DFT results

Within ωB97X-D3(BJ), the transition state of the gas-phase ligand exchange TiI4 + Al(C2H5)3 → Ti(C2H5)I3 + Al(C2H5)2I (singlet path, step 1 of 2) is found to have a Ti-I internuclear distance for the bond broken in going from reactants to products of 2.57 Å, a Mayer bond order of the Ti–I bond broken in the reaction of 1.08, an Al-C internuclear distance for the bond broken in going from reactants to products of 1.99 Å, a Mayer bond order of the Al–C bond broken in the reaction of 0.94, a d(Ti–C) for the bond formed by the reaction of 3.12 Å and a Ti–C Mayer BO (bond made in the reaction) of 0.11.
the reactant complex of the gas-phase protolysis TiI4 + H2O2 → Ti(OOH)I3 + HI (singlet) was studied in ωB97X-D3(BJ), where its Ti-I internuclear distance for the bond broken in going from reactants to products equals 2.56 Å, its Mayer bond order of the Ti–I bond broken in the reaction equals 1.15, its H-O internuclear distance for the bond broken in going from reactants to products equals 0.98 Å, its Mayer bond order of the H–O bond broken in the reaction equals 0.92, its d(Ti–O) for the bond formed by the reaction equals 2.29 Å and its Ti–O Mayer BO (bond made in the reaction) equals 0.34.